Computed values

We ran HSE on ThRuSi3 (space group I4mm) and found that its DOS near EF (about ±0.2 eV) is 0.273 states/eV per atom.
We ran r²SCAN on a neutral vacant potassium site in potassium magnesium cadmium arsenide KMg₂Cd₂As₃ (space group R-3m) (32-site supercell, all Δμ = 0 relative to the elemental phases) and found that its E_form is 2.5 eV.
When the (100) surface plane of Ti-Co-Pd compound Ti₂Co₂Pd (space group P4/mbm) (thickness t = 10.1 Å) is calculated with GGA-PBEsol, the work function Φ is 4.0 eV.
When a neutral vacant sulfur site (site 5 of 5) in Sn₃PtS₅Te₃ (space group Cm) (24-site supercell, all Δμ = 0 relative to the elemental phases) is calculated with r2SCAN+D3(BJ) (remark: doubtful: it includes the strain energy of another functional's geometry), the E_form is 1.5 eV.
When MnRh3Ga2 (space group P-3m1) is calculated with HSE, the net spin moment is 0.8 Bohr magnetons per atom.
When the (001) surface plane of Ca-Ag-In compound Ca₂Ag₃In₂ (space group C2/m) (thickness t = 19.6 Å) is calculated with r²SCAN, the work function Φ is 3.9 eV.
When the (11-20) surface of Fe (space group P6/mmm) (5.7 Å film) is calculated with r²SCAN (remark: doubtful), the work function Φ is 4.8 eV. When Fe (α, Im-3m) is measured, the work function is 4.5 eV (thermionic).
We ran r2SCAN+rVV10 on a neutral O vacancy (next to 1 Bi and 3 Pb) in PbBiO2F (space group P21/m) (30-atom cell, from the pure elements) and found that its E_form is 4.0 eV.
When the yttrium aluminum oxide Y₃AlO₆ (space group Cmc2₁) is calculated with r²SCAN, the theoretical largest energy gap near the Fermi level is 5.104 eV and the theoretical energy gap between occupied and unoccupied states is 5.104 eV.
We ran HSEsol on La5Zn2Sn (space group I4/mcm) and found that its DOS near EF (about ±0.4 eV) is 0.904 states/eV per atom.
We ran MACE-MPA-0 (machine-learned potential) on the La-Co-Zn-Cd compound La₄Co₂Zn₂Cd (space group P2/m) and found that its volume is 24 Å³ per atom.
When a (10-10)-oriented Sc₃As₂S surface (space group P-3m1) (thickness t = 16.3 Å) is calculated with HSE, the work function Φ is 3.9 eV.
We ran DD-r2SCANH on a neutral selenium-on-silver antisite in SrScAgSSe₂ (space group Cmcm) (36-atom simulation cell) and found that its theoretical largest energy gap near the Fermi level is 0.943 eV, its net spin magnetisation per cell is 1 μB and its max. atomic spin moment ms is 0.212 μB.
When a neutral vacant nitrogen site (site 5 of 5) in Zr₅V₂C₂N₅ (space group P1) (28-atom simulation cell) is calculated with HSE12 (remark: doubtful: the cells may differ in a second way, such as a distortion that only some of them made, so their differences needn't come from the stated change), the DOS near EF (about ±0.4 eV) is 0.231 states/eV per atom.
When K₂PdF₃Br (space group Amm2) is calculated with HSE, the unit-cell parameter a is 3.717 Å, the lattice parameter b is 10.06 Å, the c-axis length is 7.927 Å, the ρ_calc is 3.602 g/cm^3, the mean nearest-neighbour distance is 2.251 Å and the min. internuclear distance is 1.965 Å.
When the barium uranium cobalt oxide Ba₂UCoO₆ (space group Fm-3m) is calculated with HSE, the ΔHf is -2.8 eV per atom.
We ran HSE12 on a freestanding sheet of hafnium platinum sulfide Hf₃PtS₈ (space group P2/m) (1L) and found that its theoretical direct band gap is 2.410 eV and its reciprocal of the direction-averaged inverse hole effective mass is 0.373 mₑ.
When β-NaFeO2-type zinc germanium nitride is calculated with AM05 (remark: doubtful: it includes the strain energy of another functional's geometry), the ΔHf is -0.3 eV per atom.
When a gallium substitutional on tin (next to 3 Si and 1 Sn) in Sn₃GeSi₁₂ (space group Cm) (1 in every 9 substituted) is calculated with HSE (remark: doubtful: the average over energy may be far from the value at the Fermi level itself, and can even change the other way), the DOS near EF (about ±0.4 eV) is 0.035 states/eV per atom.
We ran MACE-MPA-0 (machine-learned potential) on the (100) surface of Cu2SiSe3 (space group Cmc21) (5.7 Å film) and found that its surface energy is 0.2 J m⁻².
We ran DFT-LDA on the (11-20) surface plane of barium silver silicide BaAgSi (space group P6₃/mmc) (thickness t = 10.9 Å) (remark: doubtful: it includes the strain energy of another functional's geometry) and found that its surface energy is 1.0 J m⁻².
When Ni₂AsPO₈ (space group Imm2) is calculated with PET-OMat-S (machine-learned potential), the highest phonon frequency at q = 0 for the cell used in the calculation is 826.9 cm^-1.
When an indium substitutional on magnesium (12-fold site) in Mg-Rh compound Mg₂Rh (space group P-62m) (1 in every 18 substituted) is calculated with rVV10 (remark: doubtful: it includes the strain energy of another functional's geometry), the ΔE_sub is 0.1 eV.
We ran r2SCAN+D3(BJ) on Rh₅Ge₂Si (space group Pbam) and found that its volume is 14 Å³ per atom.
We ran r2SCAN+SOC on the neutral zirconium self-interstitial in zirconium oxide Zr₄O (space group R-3) (Zr-rich case, periodic cell with 30 atoms) (remark: doubtful: it includes the strain energy of another functional's geometry) and found that its E_form is 3.1 eV.
When the niobium tungsten molybdenum sulfide Nb₂WMoS₈ (space group Pm) is calculated with GFN1-xTB (tight binding), the DOS near EF (about ±0.4 eV) is 0.639 states/eV per atom.
We ran r²SCAN on a strontium substitutional on calcium in calcium manganese fluoride CaMnF₆ (space group P312) (1 in every 6 substituted) and found that its ΔE_sub is 0.0 eV.
We ran r²SCAN on the (001) surface plane of calcium zinc phosphide CaZnP (space group C2/m) (thickness t = 18.8 Å) and found that its electron affinity is 1.9 eV.
When a tin substitutional on platinum (11-fold site) in Pt₂Si (diplatinum silicide) (space group P31m) (1 in every 18 substituted) is calculated with rev-vdW-DF2, the DOS near EF (about ±0.4 eV) is 0.244 states/eV per atom.
We ran r2SCAN+D3(BJ) on a titanium substitutional on indium (site 2 of 2) in epsilon-indium monoselenide (1 in every 16 substituted) and found that its net spin magnetisation per cell is 1 μB and its max. atomic spin moment ms is 0.821 μB.
We ran GGA-PBEsol on a sulfur substitutional on iodine in a sheet of CaTlTeI (1 in every 9 substituted) (remark: doubtful) and found that its ionization energy is 5.9 eV.
We ran HSE03 on a zinc substitutional on cobalt in β-cobalt pyrophosphate (1 in every 6 substituted) and found that its theoretical largest energy gap near the Fermi level is 4.448 eV, its theoretical energy gap between occupied and unoccupied states is 4.448 eV, its net spin magnetisation per cell is 15 μB and its max. atomic spin moment ms is 2.723 μB.